Calculated properties

monoclinic HfO2, S–vacancy complex (S(O)–V(O)), lowest-energy configuration for each charge state / HSE06 hybrid DFT (remark: not checked against measurements) / minimum principal component of the elastic dipole tensor for q = 0 (positive = expansive): -5.1 eV / intermediate principal elastic dipole component, charge 0 (sign convention: positive = expansive): 3.9 eV / maximum eigenvalue of the elastic dipole tensor P_ij for q = 0 (positive = expansive): 20.7 eV
corundum (Al2O3), Mg–Mg complex (Mg(Al)–Mg(Al)), lowest-energy configuration for each charge state / HSE06 hybrid DFT (remark: the supercell may bias an open shell's anisotropy; not checked against measurements) / algebraically smallest eigenvalue of P_ij, the elastic dipole tensor, in the -1 charge state with E_F at the valence-band edge (positive if the crystal expands): 9.4 eV / intermediate principal value of the force dipole tensor (elastic dipole, positive for dilation of the crystal) in the -1 charge state, E_F at the valence band top: 18.3 eV / P_1 in the -1 charge state for E_F = E_v (elastic dipole principal values ordered P_1 ≥ P_2 ≥ P_3, positive for dilatation of the crystal): 21.1 eV
wurtzite AlN in P63mc, Li on Al's site next to Mg on Al's site, in its lowest form at each charge / DD-r²SCAN (remark: the spin is unsure; not checked against measurements) / minimum principal component of the elastic dipole tensor for q = 0 (positive = expansive): 8.9 eV / intermediate principal elastic dipole component, charge 0 (sign convention: positive = expansive): 15.0 eV / maximum eigenvalue of the elastic dipole tensor P_ij for q = 0 (positive = expansive): 15.5 eV
wurtzite ZnO in P63mc, Cu on Zn's site next to S on O's site, in its lowest form at each charge / r2SCAN meta-GGA (remark: not checked against measurements) / algebraically smallest eigenvalue of P_ij, the elastic dipole tensor, in the +2 charge state with E_F at the valence-band edge (positive if the crystal expands): 15.3 eV / intermediate principal value of the force dipole tensor (elastic dipole, positive for dilation of the crystal) in the +2 charge state, E_F at the valence band top: 22.5 eV / P_1 in the +2 charge state for E_F = E_v (elastic dipole principal values ordered P_1 ≥ P_2 ≥ P_3, positive for dilatation of the crystal): 23.9 eV
4H-SiC in P63mc, B on C's site next to vanadium (V, which isn't a vacancy) on Si's site, in its lowest form at each charge / r2SCAN meta-GGA (remark: not checked against measurements) / algebraically smallest eigenvalue of P_ij, the elastic dipole tensor, in the -1 charge state with E_F at the valence-band edge (positive if the crystal expands): 7.7 eV / intermediate principal value of the force dipole tensor (elastic dipole, positive for dilation of the crystal) in the -1 charge state, E_F at the valence band top: 12.9 eV / P_1 in the -1 charge state for E_F = E_v (elastic dipole principal values ordered P_1 ≥ P_2 ≥ P_3, positive for dilatation of the crystal): 14.8 eV
InP, Cd–P complex (Cd(In)–P(In)), lowest-energy configuration for each charge state / HSE06 hybrid DFT / algebraically smallest eigenvalue of P_ij, the elastic dipole tensor, in the -1 charge state with E_F at the valence-band edge (positive if the crystal expands): -8.7 eV / intermediate principal value of the force dipole tensor (elastic dipole, positive for dilation of the crystal) in the -1 charge state, E_F at the valence band top: -8.3 eV / P_1 in the -1 charge state for E_F = E_v (elastic dipole principal values ordered P_1 ≥ P_2 ≥ P_3, positive for dilatation of the crystal): 1.1 eV
bixbyite In2O3, vanadium interstitial, at the lowest point of the migration energy curve / DD-r²SCAN (remark: the supercell may bias an open shell's anisotropy; not checked against measurements) / algebraically smallest eigenvalue of P_ij, the elastic dipole tensor, in the +3 charge state with E_F at the valence-band edge (positive if the crystal expands): 9.1 eV / intermediate principal value of the force dipole tensor (elastic dipole, positive for dilation of the crystal) in the +3 charge state, E_F at the valence band top: 11.3 eV / P_1 in the +3 charge state for E_F = E_v (elastic dipole principal values ordered P_1 ≥ P_2 ≥ P_3, positive for dilatation of the crystal): 17.0 eV
ordered Hf0.5Zr0.5O2 in Pc, no. 7, F–Sr complex (F(O)–Sr(Hf)), atomically ordered alloy, global-minimum geometry for each charge state q / r2SCAN meta-GGA (remark: not checked against measurements) / algebraically smallest eigenvalue of P_ij, the elastic dipole tensor, in the -1 charge state with E_F at the valence-band edge (positive if the crystal expands): 14.3 eV / intermediate principal value of the force dipole tensor (elastic dipole, positive for dilation of the crystal) in the -1 charge state, E_F at the valence band top: 16.7 eV / P_1 in the -1 charge state for E_F = E_v (elastic dipole principal values ordered P_1 ≥ P_2 ≥ P_3, positive for dilatation of the crystal): 23.7 eV
C-type Sc2O3, Ge–vacancy complex (Ge(Sc)–V(Sc)), at the lowest point of the migration energy curve / DFT (PBEsol) (remark: a rival form or path lies close; not checked against measurements) / algebraically smallest eigenvalue of P_ij, the elastic dipole tensor, in the -2 charge state with E_F at the valence-band edge (positive if the crystal expands): -0.2 eV / intermediate principal value of the force dipole tensor (elastic dipole, positive for dilation of the crystal) in the -2 charge state, E_F at the valence band top: 0.8 eV / P_1 in the -2 charge state for E_F = E_v (elastic dipole principal values ordered P_1 ≥ P_2 ≥ P_3, positive for dilatation of the crystal): 5.0 eV
β-Si3N4, C–Mg complex (C(Si)–Mg(Si)), lowest-energy configuration for each charge state / DD-r²SCAN (remark: the supercell may bias an open shell's anisotropy; not checked against measurements) / algebraically smallest eigenvalue of P_ij, the elastic dipole tensor, in the -1 charge state with E_F at the valence-band edge (positive if the crystal expands): -0.3 eV / intermediate principal value of the force dipole tensor (elastic dipole, positive for dilation of the crystal) in the -1 charge state, E_F at the valence band top: 2.0 eV / P_1 in the -1 charge state for E_F = E_v (elastic dipole principal values ordered P_1 ≥ P_2 ≥ P_3, positive for dilatation of the crystal): 22.0 eV
rutile SnO2 in P42/mnm, Rh on Sn's site, in its lowest form at each charge / r2SCAN meta-GGA (remark: the supercell may bias an open shell's anisotropy; not checked against measurements) / minimum principal component of the elastic dipole tensor for q = 0 (positive = expansive): -6.7 eV / intermediate principal elastic dipole component, charge 0 (sign convention: positive = expansive): -5.1 eV / maximum eigenvalue of the elastic dipole tensor P_ij for q = 0 (positive = expansive): -4.9 eV
GaN, Mg–Mn complex (Mg(Ga)–Mn(Ga)), lowest-energy configuration for each charge state / r2SCAN meta-GGA (remark: not checked against measurements) / minimum principal component of the elastic dipole tensor for q = 0 (positive = expansive): -0.7 eV / intermediate principal elastic dipole component, charge 0 (sign convention: positive = expansive): 1.5 eV / maximum eigenvalue of the elastic dipole tensor P_ij for q = 0 (positive = expansive): 7.1 eV
fluorite CaF2, Y–F complex (Y(Ca)–F(i)), lowest-energy configuration for each charge state / DD-r²SCAN (remark: not checked against measurements) / minimum principal component of the elastic dipole tensor for q = 0 (positive = expansive): 1.8 eV / intermediate principal elastic dipole component, charge 0 (sign convention: positive = expansive): 2.1 eV / maximum eigenvalue of the elastic dipole tensor P_ij for q = 0 (positive = expansive): 2.1 eV
sinoite (Si2N2O), B–C complex (B(Si)–C(N)), lowest-energy configuration for each charge state / HSE06 hybrid DFT (remark: not checked against measurements) / minimum principal component of the elastic dipole tensor for q = 0 (positive = expansive): -25.8 eV / intermediate principal elastic dipole component, charge 0 (sign convention: positive = expansive): -5.9 eV / maximum eigenvalue of the elastic dipole tensor P_ij for q = 0 (positive = expansive): 3.0 eV
alpha-quartz SiO2 in P3221, C on O's site next to interstitial Na, in its lowest form at each charge / DD-r²SCAN (remark: the supercell may bias an open shell's anisotropy; not checked against measurements) / minimum principal component of the elastic dipole tensor for q = 0 (positive = expansive): 1.8 eV / intermediate principal elastic dipole component, charge 0 (sign convention: positive = expansive): 4.7 eV / maximum eigenvalue of the elastic dipole tensor P_ij for q = 0 (positive = expansive): 9.7 eV
Si, Te–N complex (Te(Si)–N(i)), lowest-energy configuration for each charge state / HSE06 hybrid DFT / algebraically smallest eigenvalue of P_ij, the elastic dipole tensor, in the +1 charge state with E_F at the valence-band edge (positive if the crystal expands): 8.3 eV / intermediate principal value of the force dipole tensor (elastic dipole, positive for dilation of the crystal) in the +1 charge state, E_F at the valence band top: 8.7 eV / P_1 in the +1 charge state for E_F = E_v (elastic dipole principal values ordered P_1 ≥ P_2 ≥ P_3, positive for dilatation of the crystal): 22.9 eV